barium gold arsenide Ba3Au4As4 (C2/m) | r2SCAN+rVV10 | volume-normalized absorption cross section of a small nanosphere in water (400–700 nm) 16 μm²/μm³ | volume-normalized absorption cross section of a small nanosphere in water (700–1350 nm) 4.4 μm²/μm³
cesium plutonium bromide CsPuBr6 (R-3m) | r2SCAN+rVV10 | energy above the hull (EAH) 82 meV per atom | E_coh 3.16 eV atom⁻¹ | ρ_calc 4.87 g/cc | formation energy with SOC -1.525 eV atom⁻¹
β-lanthanum scandium borate | r2SCAN | electron effective mass along c 46 m0
CuAu2Zn3 intermetallic (Cmmm) | r2SCAN | mean atoms-in-molecules (AIM) basin volume for Cu 12.8 Å^3 | mean atoms-in-molecules (AIM) basin volume for Au 19.8 Å^3 | mean atoms-in-molecules (AIM) basin volume for Zn 11.8 Å^3
rubidium cadmium fluoride Rb4CdF6 (R-3c) | r2SCAN | density of states effective mass for electrons 0.52 m0 | Nc at 300 K 9.4e+18 cm⁻³ | ΔE to next CB 1.65 eV | valence-band hole effective mass 26 m0 | density of states effective mass of holes 24 m0 | effective density of states at the valence band edge at 300 K 2.9e+21 cm⁻³
FeCo2Al3 intermetallic (P4/mmm) | r2SCAN (remark: With all its spins parallel, the crystal lies 19 meV per spin above this order in r2SCAN, which is far more than in the model. So its spins don't follow the model, and none of these values can be relied on) | mean atomic spin moment of iron including its induced spin density 2.08 μ_B | mean atomic spin moment of cobalt including its induced spin density 0.45 μ_B
C10H8Cl4N2Zn (P-1) | r2SCAN+rVV10 | calculated band gap 3.63 eV
Sr2In2Bi3 (C2/m) | r2SCAN+rVV10 | ρ_calc 7.10 g/cc